hydroxylated rutile SnO$_2$(110) (4.7 terminal OH nm⁻², 4.7 bridging OH nm⁻²), reaction OH* + H2S → SH* + H2O (surface group's replacement), 1.29 nm² cell by transition-state theory on HSE06-D3(BJ)//r2SCAN+rVV10 (remark: not checked against measurements; sensitive to the slab's thickness) -> log10(rate/s⁻¹) per free site from the gas at 1 Torr, 100 °C -9.6, log10(rate/s⁻¹) per free site from the gas at 1 Torr, 200 °C -7.2, log10(rate/s⁻¹) per free site from the gas at 1 Torr, 300 °C -5.6, log10(rate/s⁻¹) per free site from the gas at 1 Torr, 400 °C -4.5, base-10 logarithm of the rate constant (s⁻¹) at 100 °C, with the adsorbed state as the initial state -4.4, base-10 logarithm of the rate constant (s⁻¹) at 200 °C, with the adsorbed state as the initial state -1.1